DFT results

We ran r2SCAN meta-GGA on the (210) surface plane of B2 ruthenium aluminide (Pm-3m) and found that its electron work function is 4.33 eV.
When the (332) surface plane of dizirconium silicide (I4/mcm) is calculated with r²SCAN+rVV10, the electron work function is 3.99 eV.
When the (201) surface plane of ordered Ta0.5Nb0.5 (P4_2/mmc) is calculated with r2SCAN meta-GGA, the electron work function is 3.95 eV.
We ran r2SCAN meta-GGA on the (110) surface plane of ErNi2B2 (C2/c) (NSP calculation) and found that its electron work function is 2.86 eV.
When the (041) surface plane of YGe3 (Cmcm) is calculated with r2SCAN meta-GGA, the electron work function is 4.30 eV.
We ran GGA-PBEsol on the (010) surface plane of ruthenium monosilicide (Pnma) and found that its electron work function is 4.64 eV.
When the (100) surface of LuZr2NiPt2Sn2Bi (C2221) (no spin) is calculated with r2SCAN meta-GGA, the electron work function is 3.60 eV.
We ran r2SCAN meta-GGA on the (10-12) surface plane of Zr2BN (P6_3/mmc) and found that its electron work function is 3.50 eV.